WC predicts that TcAgF6 (R-3) has a formation energy per atom of -1.85 eV atom⁻¹.
DFT (PBEsol) predicts that Ba2SbVN4 (P4mm) has a formation energy per atom of -0.57 eV atom⁻¹.
DFT (r2SCAN) gives VMo<sub>2</sub>HfN<sub>4</sub> (Cm, No. 8) a formation energy per atom of -0.89 eV atom⁻¹.
PET-OMat-S (machine-learned potential) gives Ni<sub>3</sub>VSe<sub>4</sub> (Imm2, No. 44) a formation energy per atom of -0.39 eV atom⁻¹.